Formula, Space group, System, experiment, Method, Remark, Static k value
tetragonal Cd5SSe4, #82, -, -, PBEsol, doubtful, 11.3
triclinic Ga4Se2TeS3, #1, -, -, PBEsol, doubtful, 11.6
orthorhombic SnGeSi2O8, #71, -, -, PBEsol, -, 14.6
CdBe4SSe4, I-4m2, -, -, r2SCAN, -, 8.6
cubic Ba4PoTe3, #221, -, -, r2SCAN, -, 12.0
rhombohedral Ba3SiSe4O, #160, -, -, r2SCAN+D3(BJ)-ATM, -, 12.3
ScZnInO4, Imma, -, -, PBEsol, -, 14.2
AcSBr, P4/nmm, -1.2% uniaxial strain along [001], -, r2SCAN, -, 11.8
PoGa2S4, I4/m, -, -, r2SCAN, -, 12.8
Zn3Se2Te, I-4m2, -, -, PBEsol, doubtful, 11.1
orthorhombic barium magnesium platinum oxide BaMgPt2O6, #38, -, -, PBEsol, doubtful, 17.8
NaIrS2, R-3m, -, -, r2SCAN, -, 11.5
ScAlO3, P21/m, -3% biaxial strain in the (100) plane, -, r2SCAN, -, 9.3
Mg2Si2P3As, C2, -, -, r2SCAN+D4, -, 10.2
rhombohedral ScSbS3, #161, -, -, PBEsol, -, 46.2
orthorhombic scandium vanadate, #63, -, -, r2SCAN, -, 13.4
orthorhombic strontium stannate, #63, "ε_[100] = -0.8%, uniaxial", "unstrained SrSnO3 (perovskite, Pnma): static permittivity 18 (ceramic, 293 K, at 1 MHz)", PBEsol, -, 12.7
NiAs-type magnesium telluride, -, ε_biax = +3% in the (11-20) plane, "unstrained MgTe (β, wurtzite, P63mc): static permittivity 6.1", r2SCAN, -, 23.5
wurtz-stannite MgCu2SiS4, -, ε_biax = +1% in the (001) plane, -, r2SCAN, -, 8.1
triclinic Be2Al2Si2P5N, #1, "ε_[100] = -1.2%, uniaxial", -, r2SCAN, doubtful, 11.3
orthorhombic cadmium magnesium sulfide CdMg3S4, #25, -, -, PBEsol, -, 7.3
anticotunnite lithium sulfide, -, ε_biax = -1.5% in the (100) plane, -, PBEsol, -, 12.8
K2Li2TiSe4, C222, +2.25% shear strain between [100] and [001], -, PBEsol, -, 11.5
Mg2ZnCdTe4, Pm, "+2.4% biaxial strain in the (001) plane, other dimensions held", -, r2SCAN, -, 9.4